First-principles data

We ran DD-r2SCANH on tetragonal AgGaS₂ and found that its computed maximum gap around the Fermi energy is 2.621 eV and its computed energy separation between the highest filled and lowest empty states is 2.621 eV. In the lab, it shows a band gap of 2.7 eV (chalcopyrite, 298 K).